Calculated properties

[DFT (PBEsol)] Cu2HgSnSe2Te2 [#42], uniaxial strain ε = -0.5% along [010] (remark: without LO-TO splitting): top optical phonon = 205 cm-1
[hybrid DFT (HSE06)] Ta4NbW [C2/m], -0.8% biaxial strain in the (010) plane: volume = 17.5 Å³/atom
[HSEsol] Rb3O4F [#139]: calculated band gap = 0.00 eV
[DFT (PBEsol)] Pt2B [#58]: density of states within about 0.2 eV of the Fermi level = 0.242 states/eV per atom, shear modulus (Hill average) = 61.83 GPa, Young's modulus (Hill average) = 171.6 GPa, Drude plasma energy (mean over directions) = 5.641 eV, resistivity times mean free path, ρλ (mean over directions) = 13.08 10⁻¹⁶ Ω m², Poisson's ratio (Hill average) = 0.387
[DFT (r2SCAN)] In4AlP3Sb2 [Imm2]: calculated smallest direct gap = 0.445 eV
[r2SCAN+D3(BJ)] Al4TeSeS2 [R3m]: volume = 24.8 Å³/atom
[DFT (r2SCAN)] B1 NbC: density of states within about 0.2 eV of the Fermi level = 0.351 states/eV per atom, mean Fermi velocity = 8.437 10⁵ m/s, Drude plasma energy (mean over directions) = 7.658 eV, resistivity times mean free path, ρλ (mean over directions) = 7.175 10⁻¹⁶ Ω m²
[DFT (r2SCAN)] PdCaF6 [R-3]: lowest optical phonon at the zone centre (negative if imaginary) = 111.9 cm⁻¹
[hybrid DFT (HSE06)] Ni2CuZn5 [#139]: density of states within about 0.2 eV of the Fermi level = 0.279 states/eV per atom
[HSE06+D3(BJ)] 1T-SnSe2 [#164], biaxially strained by +1.5% in the (0001) plane: calculated smallest direct gap = 1.511 eV; vs measured: unstrained SnSe2 (CdI2 type, P-3m1): smallest direct gap = 1.62 eV (single crystal, 300 K, forbidden direct transitions, optical absorption edge)
[DFT (PBEsol)] Ta3Mn2 [R-3m]: density of states within about 0.2 eV of the Fermi level = 0.589 states/eV per atom, shear modulus (Hill average) = 88.79 GPa, Young's modulus (Hill average) = 236.8 GPa, elastic constant C11 = 348.9 GPa, elastic constant C12 = 187.7 GPa, elastic constant C13 = 184.8 GPa
[hybrid DFT (HSE06)] NiCuAl2 [#123]: elastic Debye temperature = 495.5 K